Q: What does r2SCAN give for CaCu5-type LaCu5?
A: The lattice parameter a is 5.146 angstrom and the lattice constant c is 4.075 angstrom.
In experiments on LaCu5 (P6/mmm), a = 5.186, c = 4.11 Å (D2d).